SnO2 (space group Pnma) by PBEsol -> calculated minimum direct band gap 1.218 eV [measured: SnO2 (P42/mnm): band gap 3.6 eV (bulk)]